compound & system & functional & remark & result \\
\hline
wz-ZnO:Na,Al with 25% Na and 25% Al as percentages of all cation sites & stress-free, one quasi-random Zn24Na12Al12O48 cell & DFT-HSE06 & this method missed its lab check & calculated bandgap energy (counting any defect levels) 2.11 eV \\
lanthanum-doped HfO$_2$, antipolar orthorhombic phase (Pbca), 6.25% of cation sites doped, 1.56% of oxygen sites vacant as compensation & clamped to the polar phase's (111) plane at -2% biaxial strain, in its own lowest orientation, one quasi-random Hf30La2O63 cell & DFT-r2SCAN & not checked against measurements & calculated bandgap energy (counting any defect levels) 4.02 eV \\
antipolar orthorhombic (Pbca) Hf0.5Zr0.5O2 with Al on 12.5% of the cation sites and Mo on 6.25% of the cation sites & stress-free, one quasi-random Hf13Zr13Al4Mo2O64 cell & HSE06 on r²SCAN+rVV10 geometries & not checked against measurements & calculated bandgap energy (counting any defect levels) 3.15 eV \\
Ba,W co-doped antipolar orthorhombic Pbca HfO$_2$ with 6.25% Ba and 6.25% W on the cation sites & stress-free, one quasi-random Hf28Ba2W2O64 cell & r²SCAN+rVV10 & not checked against measurements & calculated bandgap energy (counting any defect levels) 2.31 eV \\
polar Pca2₁ phase of ZrO$_2$ with 6.25 cat.% Nb and N on 3.12% of anion sites & stress-free, one quasi-random Zr30Nb2O62N2 cell, uniform polarization reversal through the tetragonal structure & HSE06 on r²SCAN+rVV10 geometries & - & calculated bandgap energy (at the transition state) 4.61 eV \\
MoSSe/BP bilayer (MoSSe as S-Mo-Se from the bottom, BP uppermost) in AbA Ca stacking & sites lettered from the bottom, anions in capitals, strained to a common lattice & HSE06 on r²SCAN+rVV10 geometries & not checked against measurements & calculated bandgap energy 1.29 eV \\
AbC BaC-stacked PtSSe on ZrS$_2$, with PtSSe ordered Se-Pt-S from the bottom & sites lettered from the bottom, anions in capitals, strained to a common lattice & HSE06 on r²SCAN+rVV10 geometries & not checked against measurements & calculated bandgap energy 0.94 eV \\
a bilayer of SnSSe (S-Sn-Se from the bottom) on SnS2 in AbC AcB stacking & sites lettered from the bottom, anions in capitals, strained to a common lattice & r²SCAN+rVV10 & not checked against measurements & calculated bandgap energy 1.14 eV \\
polar orthorhombic (Pca21) Hf0.75Zr0.25O2 with La on 6.25% of the cation sites and compensating vacancies on 1.56% of the O sites & stress-free, one quasi-random Hf23Zr7La2O63 cell, uniform polarization reversal with oxygen crossing the cation planes, through Pbcm & HSE06 on r²SCAN+rVV10 geometries & - & calculated bandgap energy (at the transition state) 5.02 eV \\
(Mg, Mo)-codoped t-HfO$_2$ (P42/nmc) with dopants on 6.25% and 6.25% of cation sites, respectively & stress-free, one quasi-random Hf28Mg2Mo2O64 cell & r²SCAN+rVV10 & not checked against measurements; the tetragonal cell is distorted, and is tetragonal only on average & calculated bandgap energy (counting any defect levels) 2.52 eV \\
polar orthorhombic (Pca21) Hf0.5Zr0.5O2 with Se on 3.12% of the anion sites & stress-free, one quasi-random Hf16Zr16O62Se2 cell, uniform polarization reversal through the tetragonal structure & HSE06 on r²SCAN+rVV10 geometries & the tetragonal structure is distorted & calculated bandgap energy (at the transition state) 3.44 eV \\
α-In$_2$Se$_3$-structured AlInSe$_2$Te monolayer ordered Se-Al-Te-In-Se from its bottom face & relaxed from a polar start, fourfold metal below and sixfold above & DFT (LDA) & not checked against measurements; rough, as the gap is nearly or fully closed; the polar form is unstable; another form is lower than the polar one & calculated bandgap energy 0.00 eV \\
gallium-doped ZrO$_2$, antipolar orthorhombic phase (Pbca), 12.5% of cation sites doped, 3.12% of oxygen sites vacant as compensation & clamped to the polar phase's (001) plane at 0% biaxial strain, in its own lowest orientation, one quasi-random Zr28Ga4O62 cell & DFT (LDA) & not checked against measurements & calculated bandgap energy (counting any defect levels) 3.65 eV \\